Simulation summary

compound & system & method & remark & adsorbate charge state from Bader charge analysis (net charge, electron gain negative) [e] \\
\hline
adsorbed Si$_{5}$H$_{12}$ on alpha-cristobalite SiO$_{2}$(101), 4.9 single SiOH/nm² & undissociated, 0.61 molecules/nm² & r2SCAN+rVV10 & some Bader basins are ill defined & 0.04 \\